* SbGaSe2Te [Cm, No. 8], sheet, 1 ML: r²SCAN+D3(BJ) mean distance to the nearest neighbour 2.683 Å, height between the outermost atoms 6.533 Å, lattice constant a 3.956 Å, lattice constant b 6.910 Å